Simulation summary

| Formula | Symmetry | Case | Theory | Remark | Result |
|---|---|---|---|---|---|
| La2PtO4 | Cmce | holes | HSE06 + SOC | - | S (600 K, doping 1e+18 cm⁻³) 785 μV K⁻¹; S (600 K, doping 1e+19 cm⁻³) 587 μV K⁻¹; S (600 K, doping 1e+20 cm⁻³) 391 μV K⁻¹; S (600 K, doping 1e+21 cm⁻³) 210 μV K⁻¹ |
| KTlO2 | R-3m | T = 300 K | r2SCAN meta-GGA | - | median phonon MFP for thermal transport 14 nm; median group velocity vg of the heat carriers 2.3 km s⁻¹; median lifetime of heat-carrying phonons 6.1 ps |
| 2H-molybdenum(IV) telluride | P63/mmc | electrons | HSE06 + SOC | - | (S²σ/τ)_max at room temperature 23 ×10¹⁰ W/(m K² s); (S²σ/τ)_max at T = 600 K 59 ×10¹⁰ W/(m K² s); (S²σ/τ)_max at T = 900 K 83 ×10¹⁰ W/(m K² s) |
| C5H4O4 | Cmcm | - | HSE06 hybrid DFT | - | electronic contribution to the dielectric constant 2.40; refractive index n 1.55; Δn 0.203; normal-incidence reflectance below the band gap 0.047; electronic part of the polarisability (αel) 9.68 Å³ per formula unit |
| Ba3FeRhO6 | R-3c | - | r2SCAN+U | - | maximum phonon wavenumber 591 cm-1; phonon band center 277 cm-1; Debye temp. (from avg. phonon frequency) 531 K; widest gap in the phonon density of states 25 cm-1; zero-point vibrational energy 51.5 meV per atom; cv at 298 K 0.346 J g⁻¹ K⁻¹ |
| GdCu2O4 | C2/c | - | HSE06 hybrid DFT | - | electronic contribution to the dielectric constant 5.89; refractive index n 2.43; Δn 0.546; normal-incidence reflectance below the band gap 0.173; electronic part of the polarisability (αel) 11.5 Å³ per formula unit |
| Th2Re2Si2C | C2/m | holes | r2SCAN + SOC | The undoped crystal's own electrons and holes change the coefficient by 10 μV/K or more up to 10²¹ per cm³ at 300 K, up to 10²¹ at 600 K and up to 10²¹ at 900 K, and the second set's often at heavier doping and lower temperature too. Those values, of which some even have their sign reversed, hang on the overlap, and on giving electrons and holes the same relaxation time. r2SCAN can close a real gap. HSE06 gives these bands no gap | S (600 K, doping 1e+18 cm⁻³) -9 μV K⁻¹; S (600 K, doping 1e+19 cm⁻³) -9 μV K⁻¹; S (600 K, doping 1e+20 cm⁻³) -6 μV K⁻¹; S (600 K, doping 1e+21 cm⁻³) 22 μV K⁻¹ |
| Ba2RuO5 | I4mm | - | r2SCAN meta-GGA | - | calculated energy band gap 0.61 eV |
| Li3Gd(BO3)2 | P21/c | T = 300 K | r2SCAN meta-GGA | - | phonon frequency at 50% of cumulative κ_lat (grain size 100 nm) 58 cm-1; phonon frequency at 90% of cumulative κ_lat (grain size 100 nm) 175 cm-1 |
| rock-salt PbTe | Fm-3m | holes | r2SCAN + SOC | The undoped crystal's own electrons and holes change the coefficient by 10 μV/K or more up to 10¹⁸ per cm³ at 300 K, up to 10¹⁹ at 600 K and up to 10²⁰ at 900 K, and the second set's often at heavier doping and lower temperature too. Those values hang on the gap, and on giving electrons and holes the same relaxation time. r2SCAN usually makes a gap too narrow. HSE06 gives these bands a gap of 0.19 eV | S (300 K, doping 1e+18 cm⁻³) 240 μV K⁻¹; S (300 K, doping 1e+19 cm⁻³) 149 μV K⁻¹; S (300 K, doping 1e+20 cm⁻³) 143 μV K⁻¹; S (300 K, doping 1e+21 cm⁻³) 51 μV K⁻¹ |
| ordered Cd0.5Zn0.5Te | P3m1 | - | r2SCAN+rVV10 | - | E_nonpolar − E_polar 208 meV per atom |
| Lu3AlO6 | R-3 | T = 300 K | r2SCAN meta-GGA | - | phononic part of the thermal conductivity 11 W/m·K; kL (no isotope scattering) 11 W/m·K; lattice thermal conductivity κL for 100 nm grains 5.5 W/m·K; phononic thermal diffusivity 4.4 mm²/s; isochoric heat capacity per unit volume 2.59 MJ/(m³ K); heat-capacity-weighted mean anharmonic linewidth relative to frequency (%) 1.5 |